Simulation summary

PET-OMAD-S (machine-learned potential) predicts that Pd$_{2}$Si$_{3}$ (P6$_{3}$/mmc) has a modulus of rigidity (Hill average) of 37.73 GPa, a polycrystalline Young's modulus (Hill) of 104.2 GPa, a stiffness matrix element C11 of 185.8 GPa, a stiffness matrix element C12 of 135.7 GPa, a stiffness matrix element C13 of 109.2 GPa and a stiffness matrix element C33 of 245.6 GPa.
r²SCAN gives Ir$_{5}$Al$_{7}$ (P3m1) a DOS within ~0.4 eV of E$_{F}$ of 0.470 states/eV per atom.
PBEsol+DMFT predicts that MoSn$_{2}$S$_{4}$Se$_{2}$ (C2/m) has a theoretical electronic band gap of 0.00 eV.
r²SCAN predicts that In$_{5}$AlN$_{4}$As$_{2}$ (P3m1) (at the lattice parameters of In$_{5}$AlN$_{4}$P$_{2}$) has a mean NN distance of 2.162 Å and an average distance from the As site to its 4 nearest neighbors of 2.521 Å.